Calculated properties

Within r²SCAN+rVV10, Bi_2 on bare Ge(100)-p(2×2) featuring buckled surface dimers, no passivation (lowest flat-lying form) is found to have a minimum Bi-Bi interatomic distance in the cluster of 3.01 angstrom, a d_min(Ge_surf) of 2.76 angstrom, a sum of the Bader charges of the cluster atoms of 0.24 e, a total Hirshfeld spin moment of the cluster of 0.0 μB and a cluster–support adhesion energy, E_adh (gas-phase cluster fixed in the adsorbed geometry as reference, positive for binding) of 4.11 eV.